Task: estimate the DFT (PBEsol) result for Fe3Co (Cmmm).
Answer: DOS within ~0.2 eV of EF 0.891 states/eV per atom, Fermi-surface average of vF 3.173 10⁵ m/s, spin polarization near EF -6.33 % and maximum site-projected spin moment 2.405 Bohr magnetons

Task: estimate the DFT (PBEsol) result for rhombohedral Ag5Ge2 (R-3m, no. 166) (+1% equibiaxial strain in (10-10)).
Answer: DOS within ~0.2 eV of EF 0.319 states/eV per atom, ΔE vs. the undeformed cell 0.760 meV/atom and mean in-plane stress (negative in compression) 0.773 GPa

Task: estimate the DFT (PBE) result for trigonal SiSn (P3m1, no. 156) (-1.5% equibiaxial strain in (0001)).
Answer: DOS within ~0.2 eV of EF 0.188 states/eV per atom, ΔE vs. the undeformed cell 3.599 meV/atom and mean in-plane stress (negative in compression) -1.515 GPa

Q: What does DFT (PBE) give for hexagonal TaMo2CN2 (P-6m2, no. 187)?
A: The DOS within ~0.2 eV of EF is 0.306 states/eV per atom.

Q: What does DFT (PBEsol) give for hexagonal MoC (molybdenum monocarbide) (P6_3/mmc, no. 194)?
A: The DOS within ~0.2 eV of EF is 0.374 states/eV per atom and the Fermi-surface average of vF is 4.292 10⁵ m/s.

Task: estimate the DFT-LDA result for cubic Nb3Sb (Pm-3n, no. 223) (+2% equibiaxial strain in (111)).
Answer: DOS within ~0.2 eV of EF 0.609 states/eV per atom

Q: What does DFT (PBE) give for orthorhombic TiGeSi (Fdd2, no. 43) (+1.5% [010] uniaxial strain)?
A: The DOS within ~0.2 eV of EF is 0.378 states/eV per atom.

Task: estimate the DFT-LDA result for cubic Rh (metallic rhodium) (Fm-3m, no. 225).
Answer: DOS within ~0.2 eV of EF 1.233 states/eV per atom, Fermi-surface average of vF 6.367 10⁵ m/s, modulus of rigidity (Hill average) 180.9 GPa, aggregate Young's modulus Y (VRH) 456.9 GPa, elastic tensor component C11 497.8 GPa and elastic tensor component C12 232.9 GPa
As measured, it has a shear modulus of 147 GPa (fcc), a Young's modulus of 378 GPa (fcc, 293 K, dynamic), a C11 of 413 GPa (fcc, 300 K) and a C12 of 194 GPa (single crystal).

Task: estimate the r2SCAN meta-GGA result for cubic perovskite CaMoO3 (Pm-3m) (remark: doubtful).
Answer: DOS within ~0.2 eV of EF 0.347 states/eV per atom

Q: What does vdW-DF give for cubic Li2RhAl (F-43m, no. 216)?
A: The DOS within ~0.2 eV of EF is 0.348 states/eV per atom and the Fermi-surface average of vF is 7.530 10⁵ m/s.

Task: estimate the DFT (PBEsol) result for trigonal PdTe2 (palladium ditelluride) (P-3m1, no. 164) ([1-100]–[0001] shear strain: +3.38%).
Answer: DOS within ~0.2 eV of EF 0.477 states/eV per atom, ΔE vs. the undeformed cell 1.801 meV/atom and σ_shear 0.801 GPa

Task: estimate the WC result for tetragonal CoRuAl2 (P4/mmm, no. 123) (+3% [001] uniaxial strain).
Answer: DOS within ~0.2 eV of EF 0.525 states/eV per atom and Fermi-surface average of vF 4.136 10⁵ m/s